Computed values

r2SCAN on HSE06 geometries gives a Ge-on-Al substitution adjacent to a Sc-on-Al substitution in wurtzite AlN (charge 0, spin 1/2, about C1 symmetry, nucleus: Al with 4 N at 1.88 to 1.90 Å, 5.23 Å from the atom with the most spin) (remark: this charge is never the stable one; rough, as it's sensitive to the k-mesh; the isotropic part lacks core polarization) an isotropic ²⁷Al hyperfine coupling a of 17.9 MHz and an axial ²⁷Al hyperfine coupling b (A∥ = a + 2b) of 0.68 MHz.